Computed values

1. substrate-free ultrathin film of anatase-type TiO2 (parent space group I41/amd, (001) orientation, 10 cation layers), pristine surface: one-shot HSE06 on r2SCAN+rVV10 orbitals and geometries (remark: not checked against measurements; these methods wrongly put other TiO2 phases below rutile) energy relative to the bulk rutile (P42/mnm) phase 102.1 meV per cation, energy of the crystal that it was cut from relative to the bulk rutile (P42/mnm) phase -90.5 meV per cation